{"compound": "BN", "space_group": "F-43m", "system": "Zr on B's site, neutral, 1 unpaired electron", "method": "HSE06 hybrid DFT", "remark": "from a small supercell, whose images affect the defect strongly; the force constants are rough", "Zr–N bond-stretching force constant (2 nearest N neighbours) [eV/Å²]": 30.1, "k_stretch(Zr–N) for the 3rd–4th nearest N [eV/Å²]": 24.8}
{"compound": "polar orthorhombic HfO₂", "space_group": "Pca2₁", "system": "Sr_Hf defect, overall spin moment 1 μB when the defect charge is +1, 0 μB when it is 0", "method": "HISS", "remark": "the same atoms are lower as another defect; such barriers missed their lab check, and real ones can be far lower", "classical barrier for hole capture at charge state 0 (configuration-coordinate diagram) [eV]": 0.01, "hole capture barrier from Marcus theory (initial charge state 0) [eV]": 0.01}
{"compound": "O_i point defect near the interface of a-HfO₂ on a-In₂O₃", "system": "at a depth of 1.4 Å in amorphous In₂O₃ from interface 1, bonded to 2 In + 1 O for q = +2 and to 4 In for q = -2", "method": "HISS", "remark": "one site in one model; includes a wider rearrangement of the stack; the defect moves or rebonds away from this site; not converged with the cell's size; its depth differs with its charge; the same calculation in HSE06 missed its lab check", "(+2/0) charge transition level above the VBM of amorphous In₂O₃ [eV]": 1.94}
{"compound": "In-Ga-Zn oxide (amorphous, 3:1:2 metal atomic ratio)", "system": "O atom (neighbours In at 2.13 Å (which has 5 O), In at 2.17 Å (5 O), Zn at 2.20 Å (5 O), In at 2.22 Å (5 O)), pristine structure from quench run 7, 1 eV line broadening, absolute energy scale set by the measured peak of ZnO", "method": "LAK with a full core hole on r2SCAN geometries", "remark": "not checked against measurements; a learned potential made the glass", "cross section at the 1st of 3 maxima in the O K-edge NEXAFS spectrum [Mb]": 0.76, "O K-edge absorption cross section at the 2nd of 3 peaks [Mb]": 0.83, "O K-edge NEXAFS cross section at the 3rd of 3 maxima [Mb]": 0.59}
{"compound": "Ni1 Si2", "space_group": "Fm3̄m", "system": "diffusion of interstitial fluorine", "method": "PBEsol on rescaled r2SCAN geometries", "remark": "not checked against measurements", "migration energy for three-dimensional diffusion excluding zero-point energy [eV]": 1.12, "E_m for 3D diffusion (incl. r2SCAN ZPE) [eV]": 1.12}
{"compound": "bare InP(110)", "system": "C atom (bonded to 3 H and Si; one of 3 alike) of intact adsorbed SiMe3Cl, coverage 0.68 per nm²", "method": "r2SCAN+rVV10", "carbon–hydrogen bond length [Å]": 1.09, "carbon–silicon bond length [Å]": 1.85, "height along the surface normal, measured from the adsorbate-free slab's topmost heavy atom [Å]": 4.2}
{"compound": "amorphous Ga-Zn oxide (Ga:Zn = 5:1)", "system": "Ga atom (bonded to 4 O; 3.57 Å from the defect) at an O vacancy holding one H (charge +1; as H on metal; the missing O was bonded to 3 Ga and 1 Zn; nearest metals Ga at 1.7 Å, Ga at 2.1 Å, Ga at 2.3 Å, Zn at 2.8 Å and Ga at 3.5 Å)", "method": "LAK on r2SCAN geometries", "remark": "such values missed their lab check; a learned potential made the glass", "nuclear quadrupole coupling constant C_Q of ⁷¹Ga [MHz]": -14.0}
{"compound": "reconstructed amorphous Si₃N₄ with NH₂ and NH, plus 1.7 HF per nm²", "system": "recoil ejection of Si(NH2)2 from the surface, COM kick to Si(NH₂)₂ along the outward normal, 2 Si-N bonds to slab, group's Si at depth 1.98 Å from topmost atom, A_cell = 1.16 nm², T = 0 K", "method": "r2SCAN molecular dynamics", "remark": "not checked against measurements; may be off, as the trajectory didn't conserve energy well; a learned potential made the glass; the threshold for a recoil of one of its atoms alone could be quite different", "threshold recoil energy E_th [eV]": 13.5, "threshold recoil energy normalized to the frozen-atom removal energy": 1.53}
{"compound": "initial intermediate of aqueous F⁻ cleavage of the Si-Sn bond in SiH₂(OH)-SnH₃, a cluster model for SiGeSn", "system": "3 further explicit waters, etchant at 1 mol/L, associative path; at this point: adduct", "method": "B3LYP-D4/C-PCM", "length of the Si–Sn bond to the leaving group [Å]": 2.606, "Si–F distance to the incoming group [Å]": 1.841, "angle between the newly formed bond and the leaving-group bond [deg]": 86}
{"compound": "(B_Mg)_2(N_O)_2 in rock-salt MgO, 16-f.u. cell", "system": "lowest arrangement found, stress-free, space group Cc", "method": "HSE06 on r2SCAN+rVV10 geometries", "remark": "not checked against measurements; the rock-salt cell is probably only metastable", "computed energy gap [eV]": 5.60}
{"compound": "anatase TiO₂", "system": "Cr_Ti defect, overall spin moment 1 μB when the defect charge is +1, 2 μB when it is 0", "method": "HISS", "remark": "such values missed their lab check", "E_em^vert (e⁻ capture, initial q = +1) [eV]": 1.70, "E_opt (vertical), electron photoionization to the conduction band from charge 0 [eV]": 4.37}
{"compound": "amorphous In-Zn-O with In:Zn = 5:1", "system": "O atom (bonded to 3 In and 1 Zn; 3.87 Å from the defect) at an O vacancy (charge +2; the missing O was bonded to 4 In; nearest metals In at 1.8 Å, In at 2.4 Å, In at 2.9 Å, In at 3.0 Å and Zn at 3.2 Å)", "method": "r2SCAN meta-GGA", "remark": "not checked against measurements; a learned potential made the glass; without the cell's charged background, about 0.2 eV higher per unit of positive charge; with the core hole its sign may differ", "initial-state oxygen 1s core-electron binding energy minus its mean value in the film without defects [eV]": 0.08, "initial-state contribution to the O 1s binding energy shift, referenced to the same atom with no defect present [eV]": 0.22}
{"compound": "Ga1 Sb1", "space_group": "F4̄3m", "system": "interstitial hydrogen at the 90° Shockley partial with an gallium core, Burgers vector 1/6⟨112⟩, line along ⟨110⟩, glide plane (111), core structure: glide set, with the double-period reconstruction, one defect per 17.3 Å of line", "method": "r2SCAN meta-GGA", "d_NN(H), bulk, q = +1 [Å]": 1.77, "net charge on the hydrogen atom from Löwdin population analysis, for the bulk defect with total charge +1 [e]": -0.09}
{"compound": "Ga7AlAs8", "space_group": "F-43m", "system": "Ge on As's site, an ordered alloy, on the 16e site with 4 Ga neighbours at a mean 2.46 Å, in the growth that favours it most, with chemical potentials relative to the elements of 0 eV for Ge and -0.9 eV for As", "method": "r2SCAN with HSE06 band edges", "remark": "not checked against measurements", "formation energy at the VBM for charge state -1 [eV]": 0.90, "formation energy for E_F in the middle of the band gap [eV]": 0.16}
{"compound": "Hf1 O4 Zr1", "space_group": "Pc", "system": "Al_Zr-Ga_Hf complex, polar orthorhombic phase, Hf and Zr in alternate (001) planes, charge -2, atom: Al with 6 O at 1.87 to 2.09 Å, part of the defect", "method": "PBEsol ΔSCF on r2SCAN geometries", "remark": "such values missed their lab check, which had only other elements", "Al 2p BE shift referenced to the aluminum-on-hafnium defect with charge -1 [eV]": -0.22}
{"compound": "the reaction CH2CC* → CH2* + C2* on Al-terminated NiAl(100)", "method": "rev-vdW-DF2", "remark": "not checked against measurements", "energy change of the surface reaction, each species adsorbed on its own [eV]": 0.10}